| formula | space group | system | theory | remark | electron affinity (EA) [eV] | measured |
|---|---|---|---|---|---|---|
| BiLuO4 | P21/c | (001) slab, film thickness 7.6 Å | DFT-r2SCAN | - | 5.75 | - |
| Ga2Sc3N5 | Immm | (010) slab, film thickness 6.7 Å | DFT (LDA) | - | 3.72 | - |
| HfK2H6 | P-62m | (10-10) slab, film thickness 16.3 Å | DFT-r2SCAN | - | 0.32 | - |
| TlGdSe2 | R-3m | (11-20) slab, film thickness 6.2 Å | DFT-PBEsol | - | 3.81 | - |
| ZrHf2S2Se4 | C2/m | 2D form, 2 monolayers | rVV10 | - | 5.23 | - |
| NiSrTeO6 | P312 | (11-20) slab, film thickness 10.0 Å | DFT-r2SCAN | doubtful: the cells may be in different spin or electronic states, so their differences needn't come from the stated change | 5.85 | - |
| SnS | I4/m | (110) slab, film thickness 11.8 Å | HISS | - | 3.81 | SnS (Pnma): electron affinity 3.65 eV (single crystal, 300 K, XPS and IPES) |
| Ca2BN2Cl | Pnma | (001) surface, 9.0 Å film | optB88-vdW | - | 2.70 | - |
| Hg2SeTe | P-4m2 | (100) slab, film thickness 6.7 Å | DFT-r2SCAN | - | 4.40 | - |
| Rb3LuF6 | C2/m | (010) surface, 6.6 Å film | DFT-PBEsol | - | 1.40 | - |
| GeAsSe | - | P on the As site (P_As) in a sheet, 1 in every 12 substituted | DFT-HSE06 | - | 3.83 | - |
| RbClF | I4/mmm | (110) slab, film thickness 8.4 Å | rSCAN | - | 2.86 | - |
| SnGe4Te5 | Cm | (010) surface, 4.2 Å film | rVV10 | - | 4.11 | - |
| CdMg2Se2Te | Cmc21 | (100) slab, film thickness 13.0 Å | PBEsol+D3 | - | 3.51 | - |
| CdK2Cs2P2 | R-3m | (11-20) slab, film thickness 14.4 Å | DFT (LDA) | - | 2.47 | - |
| MgLa2SnO6 | R-3 | (11-20) surface, 8.5 Å film | DFT-PBEsol | - | 3.32 | - |
| Al5P4As | Cm | (010) surface, 7.8 Å film | r2SCAN+D4 | - | 4.26 | - |
| InCa3N3 | Cmcm | (001) slab, film thickness 12.5 Å | TM | - | 3.26 | - |
| GeO2 | Pna21 | (010) surface, 7.2 Å film | DFT-HSE06 | - | 5.02 | - |
| Sb2Te5 | - | neutral antisite Sb on the Te sublattice (Sb_Te) (4-fold site) in a sheet, supercell of 35 atoms | DFT-HSE06 | - | 5.01 | - |
| Sr2Sc2O5 | C2/m | (010) surface, 6.2 Å film | DFT-r2SCAN | - | 0.97 | - |
| MgPSe3 | - | Bi on the Se site (Bi_Se) in a sheet, 1 in every 24 substituted | DFT-PBEsol | doubtful | 4.90 | - |
| VN | I41md | (110) surface, 6.6 Å film | DFT (LDA) | - | 3.58 | - |
| Sn2CaRb2Se4 | C2/m | (010) slab, film thickness 8.3 Å | DFT-r2SCAN | - | 2.92 | - |